Computed values

compound	system	method	remark	result
elementary step CH2C(O)CHCCHC* + * → CCHCCHCO* + CH2* on Rh(111)	-	RPBE//rev-vdW-DF2	-	activation energy (E_a) relative to the adsorbed reactant state 1.00 eV
the reaction CH3C(CH)CHC(CH2)CH2* → CH3C(C)CHC(CH2)CH2* + H* on Ru(10-15)	-	rev-vdW-DF2	this method missed its lab check	activation energy (E_a) relative to the adsorbed reactant state 0.27 eV
reaction Al(acac)Cl* → AlCl* + acac* on Al-terminated θ-CuAl2(001)	acac: acetylacetonate	r2SCAN+rVV10//rev-vdW-DF2	the same calculation in rev-vdW-DF2 missed its lab check; the surface itself rearranges; DFT didn't follow the whole path	activation energy (E_a) relative to the adsorbed reactant state 0.85 eV
surface reaction SiH3Cl(ads) → SiH3(ads) + Cl(ads) on C49-TiSi2(021) with Si termination (lattice parameters a < c < b)	-	r2SCAN+rVV10//rev-vdW-DF2	the same calculation in rev-vdW-DF2 missed its lab check; further bonds break past the saddle	activation energy (E_a) relative to the adsorbed reactant state 0.10 eV; transition-state energy relative to the gas-phase reactant -0.30 eV
the reaction SiHCl2* → SiHCl* + Cl* on Ru/Si-terminated CsCl-type RuSi(110)	-	rev-vdW-DF2	this method missed its lab check	activation energy (E_a) relative to the adsorbed reactant state 0.73 eV
surface reaction CCHCHCHCHC_ads → CHCHCHC_ads + CHC_ads on Mo3Si(110), Si termination	-	optB88-vdW//rev-vdW-DF2	the same calculation in rev-vdW-DF2 missed its lab check	activation energy (E_a) relative to the adsorbed reactant state 1.25 eV
elementary step CH3NH2* → CH3NH* + H* at the Co/Si-terminated (100) surface of CoSi	-	r2SCAN+rVV10//rev-vdW-DF2	the same calculation in rev-vdW-DF2 missed its lab check; the slab's lower magnetic state isn't used	activation energy (E_a) relative to the adsorbed reactant state 1.19 eV; transition-state energy relative to the gas-phase reactant -0.41 eV
elementary step CHCHCHCHCCHO* + * → CCHCHCHCCHO* + H* on Ir(211)	-	rev-vdW-DF2	this method missed its lab check	activation energy (E_a) relative to the adsorbed reactant state 1.00 eV